Crystal  Case  Theory  Remark  Thermodynamic transition level ε(+1/0) relative to the 4H-SiC valence band maximum [eV]  Thermodynamic transition level ε(0/-1) relative to the 4H-SiC valence band maximum [eV]
interstitial H near SiO2 on the (0001) and (000-1) faces of 4H-SiC  2.4 Å into the 4H-SiC from interface 2, the C face, (000-1), of 4H-SiC against SiO2, bonded to 1 C + 1 Si at charge +1, bonded to 1 C at charge -1  HISS  one site in one model; the same calculation in HSE06 missed its lab check  0.53  2.50